formula & case & theory & remark & Si 2p3/2 core-electron binding energy (CEBE) from the adsorbate-free substrate's vacuum level on a scale anchored to one measured line [eV] & ΔBE(Si 2p3/2) vs. the substrate peak [eV] \\
\hline
amorphous SiO₂ with 4.1 OH groups/nm² & Si atom (in Cl4HOSi2; bonded to 3 Cl and Si) of the adsorbed product of the step O-Si(SiCl3)Cl2* + H2O → O-Si(SiCl3)Cl(OH)* + HCl (earlier: Si2Cl6 binds at O-H and loses Cl as HCl; SiCl3 = trichlorosilyl), areal coverage of 0.69 per square nanometer & HSE06 ΔSCF on r²SCAN+rVV10 geometries & its lab check passed, but had no case like this; one small patch, and a learned potential made the glass; the surface is metastable, as it has a lower form; the product may have lower forms & 108.65 & -0.26 \\
bare Si(100) in the p(2×2) buckled-dimer reconstruction & surface Si atom (bonded to 3 Si, and to C of the adsorbate; 0.4 Å below the adsorbate-free surface's top heavy atom) beside intact adsorbed Pt(MeCp)Me3, areal coverage of 0.85 per square nanometer & PBEsol ΔSCF on r²SCAN+rVV10 geometries & its lab check passed, but had no case like this; partly dissociated, with a bond stretched by over 18%; at best metastable, as a reacted form is lower & 104.43 & 0.09 \\